Calculated properties

Compound  Space group  System  Theory  Remark  Result
orthorhombic Sn<sub>2</sub>HgCdSe<sub>2</sub>  Pccm  1:1 superlattice  SCAN  doubtful  index of refraction n for 589 nm light 3.940
tetragonal CaSrNa<sub>2</sub>Sb<sub>2</sub>  P-4m2  4:4 superlattice  DFT-r2SCAN  -  directionally averaged hole effective mass (harmonic mean) 3.767 m0
orthorhombic AlTiZrHfN  Amm2  1:1 superlattice  optB88-vdW  -  calculated band gap E<sub>g</sub> 0.0 eV
tetragonal HgCdNd<sub>2</sub>  P4/mmm  1:1 superlattice  DFT-HSE06  doubtful: the cells may be in different spin or electronic states, so their differences needn't come from the stated change  mean atomic volume 28 Å³ per atom
tetragonal Co<sub>2</sub>NiFeZr<sub>8</sub>  P422  1:1 superlattice  r2SCAN+rVV10  -  average DOS within approximately ±0.4 eV of the Fermi level 1.062 states/eV per atom
tetragonal Al<sub>2</sub>RuCu  P4/mmm  1:1 superlattice  DFT-r2SCAN  -  formation energy per atom -0.6 eV atom⁻¹
RbCN  R3m  -  mTASK  -  median optical transition energy E<sub>med</sub> 14.25 eV
Hf2Pd2Ni2ZnGa  P-4m2  2 + 2 superlattice  DFT-r2SCAN  doubtful: the k-mesh, or the interpolation on it, may be too coarse  a-axis length 4.396 Å; unit-cell parameter c 12.34 Å
rhombohedral Sn<sub>2</sub>Sr<sub>3</sub>Ba<sub>3</sub>O<sub>2</sub>  R-3m  2:2 superlattice  BEEF-vdW  -  mean atomic volume 31 Å³ per atom
tetragonal Mn<sub>2</sub>WVTa<sub>4</sub>  P4/mmm  2:2 superlattice  SevenNet-0 (machine-learned potential)  -  formation energy per atom -0.2 eV atom⁻¹
Sr2Mg4CuAu  Amm2  1 + 1 superlattice  BEEF-vdW  doubtful: it includes the strain energy of another functional's geometry  formation energy per atom -0.3 eV atom⁻¹
Y2Co3Ru3Ni4  P6/mmm  1 + 1 superlattice  PET-OMat-S (machine-learned potential)  -  formation energy per atom -0.1 eV atom⁻¹